Simulation summary

- Mn3Fe3Co2Ni2 (P4mm), -0.75% biaxial strain in the (001) plane: SevenNet-l3i5 (machine-learned potential) strain energy per atom 0.618 meV atom⁻¹, half-trace of the in-plane stress tensor (compression negative) -1.225 GPa
- TeP2O6F2 (P-3), +2% (0001) biaxial strain: SevenNet-l3i5+D3(BJ) (machine-learned potential) strain energy per atom 1.621 meV atom⁻¹, half-trace of the in-plane stress tensor (compression negative) 0.868 GPa
- MgCd4S3Te2 (R3m), +3% uniaxial strain along [0001]: DFT (PBEsol) strain energy per atom 4.572 meV atom⁻¹, uniaxial stress (tension positive) 1.861 GPa
- TlK2PO4 (Imm2), -1.5% (001) biaxial strain: MACE-MPA-0 (machine-learned potential) strain energy per atom 1.900 meV atom⁻¹, half-trace of the in-plane stress tensor (compression negative) -1.150 GPa
- TiSe3 (Cmcm), +2.4% biaxial strain in the (010) plane: r2SCAN+D3(BJ) strain energy per atom 9.394 meV atom⁻¹, half-trace of the in-plane stress tensor (compression negative) 2.884 GPa
- MgZn5Se2Te4 (P3m1), +0.75% uniaxial strain along [1-100]: DFT (PBEsol) strain energy per atom 0.244 meV atom⁻¹, uniaxial stress (tension positive) 0.450 GPa
- AgCuCdSiTe4 (I-4), +1.6% biaxial strain in the (001) plane, other dimensions held: DFT (PBEsol) strain energy per atom 4.182 meV atom⁻¹, half-trace of the in-plane stress tensor (compression negative) 1.707 GPa
- PbMgSSe (R3m), uniaxial strain ε = -2.4% along [0001]: DFT-LDA strain energy per atom 3.080 meV atom⁻¹, uniaxial stress (tension positive) -1.805 GPa
- MgAuPd2 (P4_2/mmc), uniaxial strain ε = +1.5% along [110]: EAM (force field) strain energy per atom 0.861 meV atom⁻¹, uniaxial stress (tension positive) 1.159 GPa
- molybdenum disulfide (P-6m2), +3% (0001) biaxial strain: rev-vdW-DF2 strain energy per atom 25.82 meV atom⁻¹, half-trace of the in-plane stress tensor (compression negative) 7.137 GPa
- XA-type CoFe2Si, +3% (001) biaxial strain: PET-OMat-S (machine-learned potential) strain energy per atom 16.77 meV atom⁻¹, half-trace of the in-plane stress tensor (compression negative) 7.980 GPa
- Na4GaCl5 (C2/m), +2% biaxial strain in the (001) plane, other dimensions held: SevenNet-l3i5 (machine-learned potential) strain energy per atom 3.177 meV atom⁻¹, half-trace of the in-plane stress tensor (compression negative) 0.992 GPa
- Pb3P2Se6 (P-3), uniaxial strain ε = +1% along [1-100]: SevenNet-l3i5 (machine-learned potential) strain energy per atom 0.187 meV atom⁻¹, uniaxial stress (tension positive) 0.207 GPa
- Sr2SnO4 (P42/ncm), +3.6% biaxial strain in the (001) plane, other dimensions held: r2SCAN meta-GGA strain energy per atom 27.22 meV atom⁻¹, half-trace of the in-plane stress tensor (compression negative) 7.694 GPa
- MnLaSbO6 (P312), +2% (0001) biaxial strain: PET-OMat-S (machine-learned potential) strain energy per atom 8.609 meV atom⁻¹, half-trace of the in-plane stress tensor (compression negative) 4.986 GPa
- Al5Ga2P7 (R3m), uniaxial strain ε = +2% along [11-20]: GFN1-xTB (tight binding) strain energy per atom 2.616 meV atom⁻¹, uniaxial stress (tension positive) 1.915 GPa
- Si4GeSn3 (P3m1), -1.6% (0001) biaxial strain: r2SCAN+D3(BJ) strain energy per atom 6.686 meV atom⁻¹, half-trace of the in-plane stress tensor (compression negative) -2.698 GPa
- barium cuprate (Cmmm), +1.6% [010] uniaxial strain, lateral dimensions fixed: WC strain energy per atom 3.045 meV atom⁻¹, uniaxial stress (tension positive) 3.960 GPa
- Sr4Te3 (R-3m), uniaxial strain ε = -0.8% along [1-100]: MACE-MPA-0+D3(BJ) (machine-learned potential) strain energy per atom 0.245 meV atom⁻¹, uniaxial stress (tension positive) -0.241 GPa
- Sr3V2O8 (R-3m), -1% biaxial strain in the (10-10) plane: r2SCAN meta-GGA strain energy per atom 1.850 meV atom⁻¹, half-trace of the in-plane stress tensor (compression negative) -1.922 GPa
- Cu6Ni (C2/m), +1.5% [010] uniaxial strain, lateral dimensions fixed: SevenNet-l3i5 (machine-learned potential) strain energy per atom 1.833 meV atom⁻¹, uniaxial stress (tension positive) 3.285 GPa
- SnSi7C2 (Cm), +1.6% biaxial strain in the (001) plane, other dimensions held: MACE-MPA-0 (machine-learned potential) strain energy per atom 5.121 meV atom⁻¹, half-trace of the in-plane stress tensor (compression negative) 2.861 GPa
- TiNi5Cu2 (I4/mmm), +0.8% biaxial strain in the (001) plane: r2SCAN meta-GGA strain energy per atom 0.512 meV atom⁻¹, half-trace of the in-plane stress tensor (compression negative) 1.163 GPa
- BiK3As6Se12 (P-3), +2% [1-100] uniaxial strain, lateral dimensions fixed: r2SCAN meta-GGA strain energy per atom 1.202 meV atom⁻¹, uniaxial stress (tension positive) 0.689 GPa
- anatase (titanium dioxide), +1.5% shear deformation between [001] and [110]: Buckingham (force field) strain energy per atom 0.201 meV atom⁻¹, stress in shear 0.380 GPa
- rhombohedral BiAlO3 (R3c), -1% biaxial strain in the (11-20) plane: DFT (PBEsol) strain energy per atom 2.189 meV atom⁻¹, half-trace of the in-plane stress tensor (compression negative) -2.881 GPa
- Al2NiNd (Cmcm), uniaxial strain ε = +2% along [001]: PET-OMat-S (machine-learned potential) strain energy per atom 2.041 meV atom⁻¹, uniaxial stress (tension positive) 1.710 GPa
- ZrBa2S2Te2 (I4/mmm), uniaxial strain ε = +3% along [001]: r2SCAN meta-GGA strain energy per atom 5.479 meV atom⁻¹, uniaxial stress (tension positive) 1.790 GPa
- anti-rutile dititanium nitride, -2.4% (100) biaxial strain: r2SCAN meta-GGA strain energy per atom 14.07 meV atom⁻¹, half-trace of the in-plane stress tensor (compression negative) -7.824 GPa
- Al3B2Sb5 (I-4m2), -3% (001) biaxial strain: PET-MAD-S 1.6+D3(BJ) (machine-learned potential) strain energy per atom 16.18 meV atom⁻¹, half-trace of the in-plane stress tensor (compression negative) -3.651 GPa
- double perovskite barium iron molybdate, -2.4% (110) biaxial strain: MACE-MPA-0 (machine-learned potential) strain energy per atom 12.05 meV atom⁻¹, half-trace of the in-plane stress tensor (compression negative) -6.061 GPa
- NaAuO2 (Cmcm), +2% uniaxial strain along [010]: AM05 strain energy per atom 1.925 meV atom⁻¹, uniaxial stress (tension positive) 1.915 GPa